DFT results

## NaAgTe [Cmme]
DD-r²SCANH results
calculated smallest direct gap: 3.303 eV

## BiPbSbB₂O₇ [R3, rhombohedral]
MACE-MPA-0 (machine-learned potential) results
formation energy: -1.84 eV per atom

## GaMnMoC [P-3m1, trigonal]
HSE06 results
remark: doubtful; without LO-TO splitting
highest zone-center phonon frequency: 666 cm⁻¹

## Ca2Ti2O5 [P4/mmm]
PBEsol results
volume: 11.9 Å³ per atom

## MoCs₂Cl₄IBr [I4mm, tetragonal]
vdW-DF-C09 results
density of states within about 0.2 eV of the Fermi level: 0.721 states/eV per atom
spin polarisation near the Fermi level: 100 %
largest spin moment on one atom: 1.614 μB

## AlSnMn₂ [P4/mmm, tetragonal]
PBEsol results
volume: 14.4 Å³ per atom

## Al₃NiNb₂ [R-3m, rhombohedral]
PBEsol+SOC results
density of states within about 0.2 eV of the Fermi level: 0.615 states/eV per atom

## Al₂Ga₄P₃As₃ [Pm, monoclinic], +1.2% uniaxial strain along [100]
PBEsol results
calculated band gap: 1.04 eV

## GaRu₂La₂Si [P4mm, tetragonal]
PBEsol results
density of states within about 0.2 eV of the Fermi level: 0.815 states/eV per atom

## Rb2GeH5F [I4mm]
PET-MAD-S 1.6 (machine-learned potential) results
shear modulus (Hill average): 8.28 GPa
Young's modulus (Hill average): 21.31 GPa
elastic constant C11: 33.98 GPa
elastic constant C12: 10.34 GPa
elastic constant C13: 10.27 GPa
elastic constant C33: 22.81 GPa

## Ga₂NiCoCa [P4₂/mmc, tetragonal]
r²SCAN results
reflectance at 589 nm: 54.45 %
refractive index at 589 nm: 2.541
extinction coefficient at 589 nm: 3.127
refractive index at 193 nm: 1.594
extinction coefficient at 193 nm: 1.652

## Zr₆CN₅ [C2/m, monoclinic], +2% uniaxial strain along [010]
LDA results
density of states within about 0.4 eV of the Fermi level: 0.293 states/eV per atom

## AgSbAs [P2₁3, cubic], at 1 GPa
PBEsol results
volume: 22.1 Å³ per atom

## PbHg3SSe3 [P3m1]
HSE06 results
calculated band gap: 0.75 eV

## ZrSe₃ [P2₁/m, monoclinic], +3% biaxial strain in the (001) plane
HSE06+D3(BJ) results
calculated band gap: 1.33 eV
experiment: unstrained ZrSe3 (ZrSe3 type, P21/m): optical gap 1.25 eV

## Cu₅AgNb₂Ti₂ [P4mm, tetragonal]
r²SCAN results
net magnetic moment: 0.12 μB per atom